DFT results

O/H-Ge(111) (one H atop every surface Ge, 14.4 O per nm²), 1.25 nm² surface cell by r2SCAN+rVV10 (remark: a rebuilt layer, which a real surface needn't reach; this method missed its lab check on level shifts) => shift of the vacuum level from the unmodified surface, relative to the potential deep in the slab 0.93 eV
α-Al2O3(0001) (initially bare) after replacement of 2.9 O/nm² with 2 Cl per O, 1.37 nm² surface cell by rev-vdW-DF2//r2SCAN+rVV10 (remark: a rebuilt layer, which a real surface needn't reach) => shift of the vacuum level from the unmodified surface, relative to the potential deep in the slab 1.94 eV
initially bare tetragonal SrTiO3(001), SrO-ended, after adsorbing 7.4 HF per nm², 1.21 nm² cell by HSE06//r2SCAN+rVV10 (remark: a rebuilt layer, which a real surface needn't reach) => shift of the vacuum level from the unmodified surface, relative to the potential deep in the slab 2.65 eV
β-Si3N4(10-10) (bare starting surface) after loss of 0.8 N/nm² and uptake of 3 Br per N lost, 1.32 nm² surface cell by RPBE//r2SCAN+rVV10 (remark: a rebuilt layer, which a real surface needn't reach) => shift of the vacuum level from the unmodified surface, relative to the potential deep in the slab -0.08 eV
initially bare anatase TiO2(001), after replacing 7.0 O per nm² by 2 Br each, 1.28 nm² cell by rev-vdW-DF2//r2SCAN+rVV10 (remark: a rebuilt layer, which a real surface needn't reach; the starting surface has a lower form) => shift of the vacuum level from the unmodified surface, relative to the potential deep in the slab 0.77 eV
F/H-terminated AlN(10-10) (F on every top Al, H on every top N) in which 1.1 N nm⁻² have each been exchanged for 3 F, 0.93 nm² surface cell by HSE06//r2SCAN+rVV10 (remark: a rebuilt layer, which a real surface needn't reach) => shift of the vacuum level from the unmodified surface, relative to the potential deep in the slab 0.28 eV
GaN(0001), with NH2 on three in four of the top Ga atoms and NH3 on the rest, after adsorbing 3.8 HF per nm², 1.05 nm² cell by HSE06//r2SCAN+rVV10 (remark: the polar slab has an unscreened field) => shift of the vacuum level from the unmodified surface, relative to the potential deep in the slab 0.28 eV